Computed values

A Ga_{Ge} center in C2 Ge1 Si2 Sn1 (P3m1) (1 in 9) was studied in optB88-vdW, where its near-Fermi-level density of states (DOS, window half-width ≈ 0.4 eV) equals 0.116 states/eV per atom.